DFT results

compound & symmetry & case & method & remark & result \\
\hline
monoclinic Hg$_2$Ge$_2$As$_3$P & C2 & T/K = 600 & r2SCAN+rVV10 & metallic, and in good metals electrons carry most of the heat; the lattice part leaves out scattering by electrons, so may be too high & a-axis lattice thermal conductivity of a single 100 nm grain 0.47 W/m-K; lattice thermal conductivity along the b axis within a single 100 nm grain 0.46 W/m-K; grain-interior phonon thermal conductivity parallel to c at 100 nm grain size 0.47 W/m-K \\
monoclinic CdSiAsP & Cc & - & r2SCAN & - & 11 component of the elastic stiffness tensor in Voigt notation 133 GPa; 12 component of the elastic stiffness tensor in Voigt notation 37.0 GPa; 13 component of the elastic stiffness tensor in Voigt notation 60.8 GPa; 22 component of the elastic stiffness tensor in Voigt notation 133 GPa; 23 component of the elastic stiffness tensor in Voigt notation 60.9 GPa; 33 component of the elastic stiffness tensor in Voigt notation 98.2 GPa \\
tetragonal Ba$_2$TeF$_2$ & I4/mmm & p-type conduction & r2SCAN+SOC & - & Seebeck coefficient α for a doping density of 1e+18/cm³ at room temperature 548 uV/K; Seebeck coefficient α for a doping density of 1e+19/cm³ at room temperature 350 uV/K; Seebeck coefficient α for a doping density of 1e+20/cm³ at room temperature 160 uV/K; Seebeck coefficient α for a doping density of 1e+21/cm³ at room temperature 99 uV/K \\
rhombohedral gallium germanium telluride (GaGeTe) & R$\bar{3}$m & - & HSE06+SOC & - & S$_{undoped}$(600 K) with DOS scattering 455 uV/K; S$_{undoped}$(900 K) with DOS scattering 278 uV/K \\